Computed values

r2SCAN+rVV10 gives hydroxylated anatase TiO$_2$(001) with 4.7 terminal OH/nm² after adsorption of 3.1 HCl/nm² (1.28 nm² slab cell) a broken back-bond count per simulation cell of 0.0.

HSE06 on r2SCAN+rVV10 geometries gives h-BN-like AlN with 50% In substitution on the cation sublattice, layers constrained to be planar (cell and ions relaxed to zero stress, single Al$_{24}$In$_{24}$N$_{48}$ SQS cell) (remark: this method missed its lab check) a computed band gap E$_g$ (counting any defect levels) of 2.14 eV.